| formula | space group | case | theory | WF [eV] |
|---|---|---|---|---|
| IrFe4 | No. 87 | (110) facet, 4.6 Å film | HSE06 | 3.70 |